Calculated properties

P63/mmc V2GaC(0001) on P-6m2 WC(10-10), fit 3 by r2SCAN+rVV10 -> separation work 6.57 J m-2, d_min (film–substrate) 1.90 Å, work function difference (V2GaC minus WC) -0.569 eV
Ti3InN(110)/Bi4Si3O12(110) interface by r2SCAN+rVV10 with HSE06 band edges (remark: this method failed a lab check: a barrier's change between two metals on one substrate) -> electron barrier height 1.83 eV, hole barrier height 3.00 eV
RuB2(110)/InPO4(001) junction by r2SCAN+rVV10 -> d_min (film–substrate) 1.43 Å, interfacial dipole shift 1.89 eV
Ge(111)–CaSi interface by r2SCAN with HSE06 band edges -> electron barrier height 0.503 eV, hole barrier height 0.150 eV